DFT results

gaseous Fe(C10H14O2)(CO)3 (C10H14O2 has SMILES CCCC(=O)OC1=CC=CCC1), from the crystal with space group P21/c, 4 formula units per primitive cell by rev-vdW-DF2 → dipole moment μ 4.25 D, minimum harmonic wave number 32 1/cm, mean Fe-C bond length 1.949 Å
gaseous Sc(Me-amd)2(OOH), Me-amd: N,N'-dimethylacetamidinate by ωB97X-D3(BJ) → dipole moment μ 3.80 D
an isolated pair of neutral Re and Tl atoms, lowest electronic state found, positive if the Tl end is positive by scalar-relativistic r2SCAN → electric dipole moment μ(r = 1 Å) -1.17 D, electric dipole moment μ(r = 1.1 Å) -1.77 D, electric dipole moment μ(r = 1.2 Å) -2.22 D, electric dipole moment μ(r = 1.3 Å) -2.03 D, electric dipole moment μ(r = 1.4 Å) -2.65 D, electric dipole moment μ(r = 1.5 Å) -2.13 D
gaseous Zr(OH)2Cl2 by ωB97X-D3(BJ) → dipole moment μ 3.94 D
gaseous Ta(CH3)4I by ωB97X-D3(BJ) → dipole moment μ 2.30 D
gaseous Ru(SiH2Cl)(cod)Cl(CO)2, cod: 1,5-cyclooctadiene by ωB97X-D3(BJ) → dipole moment μ 7.53 D
gaseous Ru(SiCl3)Cl(CO)3 by ωB97X-D3(BJ) → dipole moment μ 2.96 D
gaseous Ti(NHMe)(NMe2)3, name: tris(dimethylamido)(methylamido)titanium by ωB97M-V without VV10//ωB97X-D3(BJ) → μ 0.48 D
gaseous In2(C8H5F3NO)2(OtBu)4 (C8H5F3NO has SMILES [O-]C(=Cc1ccccn1)C(F)(F)F), from the crystal with space group P21/c, 4 formula units per primitive cell, hypothetical packing copied from the Al analogue by rev-vdW-DF2 → dipole moment μ 5.47 D, mean In-O bond length 2.130 Å, mean In-N bond length 2.271 Å
gaseous RuO3(OH)F by ωB97X-D3(BJ) (remark: a species has a lower, rearranged form) → dipole moment μ 0.81 D
gaseous Ta(OH)Br4 by ωB97X-D3(BJ) → dipole moment μ 1.47 D
gaseous W(CH3O)4Cl by ωB97X-D3(BJ) → dipole moment μ 3.08 D
gaseous Si(CH3)3(N(C(CH3)(NCH(CH3)2))(CH(CH3)2)) by ωB97X-D3(BJ) → dipole moment μ 2.24 D
gaseous ScCl3(py), name: trichloro(pyridine)scandium by ωB97M-V without VV10//ωB97X-D3(BJ) → μ 8.58 D
gaseous W(N(CH3)2)Br4 by ωB97X-D3(BJ) → dipole moment μ 5.65 D
gaseous W(PH2)F5 by ωB97X-D3(BJ) → dipole moment μ 1.79 D